{"formula": "HgSn2As2", "sg": "R-3m", "xc": "r2SCAN+rVV10", "electrons per atom (filled shells, As 4s)": 1.7, "band centre from the Fermi level (filled shells, As 4s) [eV]": -10.44, "electrons per atom (filled shells, As 4p)": 3.4, "band centre from the Fermi level (filled shells, As 4p) [eV]": -2.86}